Compound; Space group; Functional; Remark; Result
Au(110) (Fm-3m) on CuBr(110) (F-43m); -; r2SCAN+rVV10; -; "shortest distance across the interface 2.68 Å; interface dipole potential 0.0449 eV"
In0.8125Ga0.1875As0.625P0.375/In0.6875Ga0.3125As0.5P0.5 on InP(001); -; HSE06+SOC; -; "barrier height for electrons going from In0.8125Ga0.1875As0.625P0.375 to In0.6875Ga0.3125As0.5P0.5 0.0830 eV; barrier height for holes going from In0.8125Ga0.1875As0.625P0.375 to In0.6875Ga0.3125As0.5P0.5 0.0665 eV; theoretical energy gap of In0.8125Ga0.1875As0.625P0.375 0.796 eV; theoretical energy gap of In0.6875Ga0.3125As0.5P0.5 0.945 eV"
Sr2Nb2O7(010) (Cmc2_1)/BaTiO3(110) (P4mm) heterointerface; -; r2SCAN+rVV10 with HSE06 band edges; -; "barrier height for holes going from Sr2Nb2O7 to BaTiO3 -0.967 eV; barrier height for electrons going from BaTiO3 to Sr2Nb2O7 -0.199 eV"
ScSe(100) (Fm-3m) contact on Nd2S3(100) (Pnma); -; r2SCAN+rVV10 with HSE06 band edges; "this method failed a lab check: a barrier's change between two metals on one substrate; 4f levels left out"; "Ec − EF at the interface -0.708 eV; EF − Ev at the interface 2.14 eV"
YScO3(100) (Pnma)/GeSe(001) (Pnma) heterointerface; -; r2SCAN+rVV10 with HSE06 band edges; -; "barrier height for holes going from YScO3 to GeSe -2.56 eV; barrier height for electrons going from GeSe to YScO3 2.41 eV"
Te2SO7(010) (Pmn2_1)/CaMg2Sb2(10-11) (P-3m1) heterointerface; -; r2SCAN+rVV10 with HSE06 band edges; -; "barrier height for holes going from Te2SO7 to CaMg2Sb2 -4.58 eV; barrier height for electrons going from CaMg2Sb2 to Te2SO7 -0.931 eV"
indium monoxide; I4/mmm; an estimate of the branch point (r2SCAN); -; branch-point energy relative to the valence band maximum 0.95 eV
P-3m1 Rb2PtC2(10-10) on Cmcm La3TaO7(100); -; r2SCAN+rVV10; -; "separation work 1.37 J/m²; shortest distance across the interface 2.68 Å; interface dipole potential -0.142 eV"